amorphous form of InGaZnO4, O atom (bonded to 3 In and 1 Zn; 3.37 Å from the defect) at an O vacancy (charge +2; the missing O was bonded to 3 In and 1 Ga; nearest metals Ga at 2.1 Å, In at 2.3 Å, In at 2.4 Å, In at 2.5 Å and Zn at 3.1 Å) by LAK on r2SCAN geometries (remark: such values missed their lab check; a learned potential made the glass; includes a lasting rearrangement of the glass) → ¹⁷O quadrupolar coupling constant C_Q -3.35 MHz